Computed values

Q: What does optPBE-vdW give for Li2PbGeTeS2Se (Cm) (remark: doubtful)?
A: The harmonic mean of the directional hole effective masses is 0.802 m_e.

Task: estimate the r2SCAN meta-GGA result for Li4RaSb2 (R-3m).
Answer: harmonic mean of the directional hole effective masses 0.367 m_e